First-principles data

We ran DFT (r2SCAN) on juangodoyite Na$_{2}$Cu(CO$_{3}$)$_{2}$ (space group P2$_{1}$/c) (T = 300 K) and found that its phonon frequency below which 50% of the heat is carried is 49 cm^-1 and its phonon frequency below which 90% of the heat is carried is 141 cm^-1.
When holes in Na6Ge2S7 (space group C2/c) is calculated with HSE06+SOC (remark: The holes are so heavy that they may hop rather than move in bands, which the calculation assumes), the thermopower at 900 K for a doping level of 1e+18 cm⁻³ is 819 μV K⁻¹, the thermopower at 900 K for a doping level of 1e+19 cm⁻³ is 621 μV K⁻¹, the thermopower at 900 K for a doping level of 1e+20 cm⁻³ is 422 μV K⁻¹ and the thermopower at 900 K for a doping level of 1e+21 cm⁻³ is 226 μV K⁻¹.
When Tb$_{2}$S$_{3}$ (space group Pnma) is calculated with DFT (r2SCAN) (remark: without LO-TO splitting), the highest optical phonon frequency at Γ is 347 cm^-1.
When positive charge carriers (holes) in Cd$_{2}$ZnSe$_{3}$ (space group Imm2) is calculated with r2SCAN+SOC, the thermopower at 900 K for a doping level of 1e+18 cm⁻³ is 674 μV K⁻¹, the thermopower at 900 K for a doping level of 1e+19 cm⁻³ is 480 μV K⁻¹, the thermopower at 900 K for a doping level of 1e+20 cm⁻³ is 289 μV K⁻¹ and the thermopower at 900 K for a doping level of 1e+21 cm⁻³ is 134 μV K⁻¹.
When C$_{3}$H$_{10}$Mn$_{2}$N$_{2}$Se$_{2}$ (space group Cmc2$_{1}$) is calculated with r2SCAN+rVV10 (remark: without LO-TO splitting), the highest optical phonon frequency at Γ is 3371 cm^-1.
When double perovskite Ca$_{2}$GaTaO$_{6}$ is calculated with DFT (r2SCAN), the square root of the per-axis mean-square displacement (MSD) of Ca at 0 K is 0.048 Å, the square root of the per-axis mean-square displacement (MSD) of Ga at 0 K is 0.035 Å, the square root of the per-axis mean-square displacement (MSD) of Ta at 0 K is 0.026 Å and the square root of the per-axis mean-square displacement (MSD) of O at 0 K is 0.055 Å.
When AuInO$_{2}$ (space group R$\bar{3}$m) is calculated with DFT (r2SCAN), the total (electronic + ionic) dielectric constant is 9.
We ran r2SCAN+SOC on SrIr$_{2}$P$_{2}$ (space group P3$_{2}$21) (remark: The undoped crystal's own electrons and holes change the coefficient by 10 μV/K or more up to 10¹⁸ per cm³ at 300 K, up to 10²⁰ at 600 K and up to 10²⁰ at 900 K, and the second set's often at heavier doping and lower temperature too. Those values, of which some even have their sign reversed, hang on the gap, and on giving electrons and holes the same relaxation time. r2SCAN usually makes a gap too narrow. HSE06 gives these bands a gap of 0.51 eV) and found that its intrinsic carrier density at 300 K is 3.4e+17 cm^-3, its intrinsic carrier density at 600 K is 1.9e+19 cm^-3 and its intrinsic carrier density at 900 K is 9.6e+19 cm^-3.
We ran HSE06+SOC on positive charge carriers (holes) in TiO$_{2}$ (space group Pnma) and found that its thermopower at 300 K for a doping level of 1e+18 cm⁻³ is 727 μV K⁻¹, its thermopower at 300 K for a doping level of 1e+19 cm⁻³ is 529 μV K⁻¹, its thermopower at 300 K for a doping level of 1e+20 cm⁻³ is 332 μV K⁻¹ and its thermopower at 300 K for a doping level of 1e+21 cm⁻³ is 152 μV K⁻¹.
When electrons in Hf3ZrS8 (space group R-3m) is calculated with HSE06+SOC, the thermopower at 600 K for a doping level of 1e+18 cm⁻³ is -630 μV K⁻¹, the thermopower at 600 K for a doping level of 1e+19 cm⁻³ is -433 μV K⁻¹, the thermopower at 600 K for a doping level of 1e+20 cm⁻³ is -242 μV K⁻¹ and the thermopower at 600 K for a doping level of 1e+21 cm⁻³ is -88 μV K⁻¹.
We ran DFT (r2SCAN) on Pb$_{2}$As$_{3}$O$_{6}$Br (space group P2$_{1}$/m) and found that its mean vibrational wavenumber of the Pb sublattice is 72 cm^-1, its mean vibrational wavenumber of the As sublattice is 227 cm^-1, its mean vibrational wavenumber of the O sublattice is 411 cm^-1 and its mean vibrational wavenumber of the Br sublattice is 67 cm^-1.
When CrIrF6 (space group R-3) is calculated with r2SCAN+U and HSE06, the high-frequency relative permittivity is 3.02, the lattice contribution to the static dielectric constant is 1.93, the index of refraction is 1.74, the optical birefringence is 0.045, the normal-incidence reflectance below the band gap is 0.072 and the optical polarizability is 9.07 Å³ per formula unit.
We ran DFT (r2SCAN) on KMgH9C2O10 (space group P-1) and found that its calculated smallest valence-to-conduction band separation at the same k-point is 5.83 eV.
We ran r2SCAN+U and HSE06 on YWO4 (space group C2) and found that its total (electronic + ionic) dielectric constant is 22.
When CeHf$_{3}$O$_{8}$ (space group P$\bar{1}$) is calculated with DFT (r2SCAN) (remark: without LO-TO splitting), the highest optical phonon frequency at Γ is 733 cm^-1.
When holes in Re4Si7 (space group Cm) is calculated with HSE06+SOC, the thermopower at 300 K for a doping level of 1e+18 cm⁻³ is 377 μV K⁻¹, the thermopower at 300 K for a doping level of 1e+19 cm⁻³ is 202 μV K⁻¹, the thermopower at 300 K for a doping level of 1e+20 cm⁻³ is 87 μV K⁻¹ and the thermopower at 300 K for a doping level of 1e+21 cm⁻³ is 26 μV K⁻¹.
When TiP$_{2}$S$_{6}$ (space group Fdd2) is calculated with DFT (r2SCAN), the mean vibrational wavenumber of the Ti sublattice is 229 cm^-1, the mean vibrational wavenumber of the P sublattice is 403 cm^-1 and the mean vibrational wavenumber of the S sublattice is 244 cm^-1.
We ran DFT (r2SCAN) on Ca$_{5}$Pd$_{2}$ (space group C2/c) and found that its electron-phonon interaction constant λ$_{el}$-ph is 0.20, its percentage of the electron-phonon coupling constant λ from the three lowest branches is 26 %, its SC transition temperature (Tc) is 0.00 K, its anisotropic T$_{c}$ is 0.00 K, its Sommerfeld constant γ including the electron-phonon factor (1 + λ) is 12 mJ/(K² mol of formula units) and its DOS at E$_{F}$ summed over both spin channels is 0.63 per eV per atom.
When Cd$_{2}$B$_{2}$O$_{5}$ (space group P$\bar{1}$) is calculated with DFT (r2SCAN), the first-neighbor distance r(B–O) is 1.35 Å and the first-neighbor distance r(Cd–O) is 2.20 Å.
We ran r2SCAN+rVV10 and HSE06 on C$_{10}$H$_{8}$CoN$_{6}$O$_{4}$S$_{2}$ (space group P$\bar{1}$) and found that its highest polar longitudinal optical phonon frequency is 3228 cm^-1.
We ran DFT (r2SCAN) on Ga5O7(OH) (space group P63mc) (remark: signs depend on the cell's orientation) and found that its linear electro-optic coefficient r$_{33}$ is 0.73 pm/V, its linear electro-optic coefficient r$_{13}$ is 0.35 pm/V and its linear electro-optic coefficient r$_{51}$ is 0.23 pm/V.
We ran r2SCAN+U on Fe(SeO4)F (space group P-1) (at 600 K) and found that its phonon frequency below which 50% of the heat is carried is 59 cm^-1 and its phonon frequency below which 90% of the heat is carried is 278 cm^-1.
When Ba$_{4}$Hf$_{3}$TiO$_{12}$ (space group Amm2) is calculated with DFT (r2SCAN), the root-mean-square displacement of barium atoms along a at 298 K is 0.077 Å, the √⟨u_b²⟩ of Ba at 298 K is 0.079 Å, the root-mean-square displacement of barium along the c axis at 298 K is 0.079 Å, the root-mean-square displacement of hafnium atoms along a at 298 K is 0.054 Å, the √⟨u_b²⟩ of Hf at 298 K is 0.051 Å and the root-mean-square displacement of hafnium along the c axis at 298 K is 0.052 Å.
When electron transport in zircon-type LuVO$_{4}$ (space group I4$_{1}$/amd) is calculated with HSE06+SOC, the max. power factor/τ (T = 300 K) is 4.4 ×10¹⁰ W/(m K² s), the max. power factor/τ (T = 600 K) is 12 ×10¹⁰ W/(m K² s) and the max. power factor/τ (T = 900 K) is 20 ×10¹⁰ W/(m K² s).
When YSbSe$_{3}$ (space group P2$_{1}$/m) (T = 600 K) is calculated with r2SCAN+rVV10, the median phonon group velocity (heat-carrying modes, κ$_{max}$ direction) is 1.5 km s⁻¹ and the τ$_{median}$ of heat carriers along the axis of largest κ is 8.0 ps.
We ran DFT (r2SCAN) on RbCd(CO$_{3}$)F (space group P$\bar{6}$c2) and found that its elastic stiffness C11 is 73.9 GPa, its elastic stiffness C12 is 33.8 GPa, its elastic stiffness C13 is 31.8 GPa, its elastic stiffness C33 is 95.0 GPa and its elastic stiffness C44 is 14.8 GPa.
When Zn2GeSiP4 (space group I-4) (at 600 K) is calculated with DFT (r2SCAN), the frequency at which the normalised accumulated lattice thermal conductivity for 100 nm crystallites reaches 50% is 71 cm^-1 and the frequency at which the normalised accumulated lattice thermal conductivity for 100 nm crystallites reaches 90% is 148 cm^-1.
We ran r2SCAN+U on MgMn2F6 (space group R-3) and found that its vibrational contribution to the free energy at 50 K is 50 meV per atom, its vibrational contribution to the free energy at 100 K is 47 meV per atom, its vibrational contribution to the free energy at 200 K is 35 meV per atom, its vibrational contribution to the free energy at 298 K is 14 meV per atom, its vibrational contribution to the free energy at 600 K is -90 meV per atom and its vibrational contribution to the free energy at 1000 K is -286 meV per atom.
We ran DFT (r2SCAN) on Ag2Cr2SbS6 (space group C2/m) and found that its vibrational contribution to the free energy at 50 K is 39 meV per atom, its vibrational contribution to the free energy at 100 K is 35 meV per atom, its vibrational contribution to the free energy at 200 K is 17 meV per atom, its vibrational contribution to the free energy at 298 K is -10 meV per atom, its vibrational contribution to the free energy at 600 K is -136 meV per atom and its vibrational contribution to the free energy at 1000 K is -360 meV per atom.
We ran r2SCAN+rVV10 on PbV$_{2}$O$_{6}$ (space group C2/m) and found that its relative change in cell parameter a (%) for a relative volume change of 1% is 0.43, its relative change in lattice constant b (%) for a volume expansion of 1% is 0.05 and its per cent change in c-axis length for a unit-cell volume change of 1 per cent is 0.29.
When Sr$_{9}$Cu$_{2}$Zn$_{4}$O$_{14}$ (space group C2/m) (T = 300 K) is calculated with DFT (r2SCAN), the median phonon mean free path for heat conduction is 36 nm, the median group velocity of heat-carrying phonons is 2.5 km s⁻¹ and the κ-weighted median phonon relaxation time is 14 ps.
We ran DFT (r2SCAN) on calcite-type ScBO3 (space group R-3c) and found that its specific heat at constant volume at 298 K is 0.751 kJ/(kg K).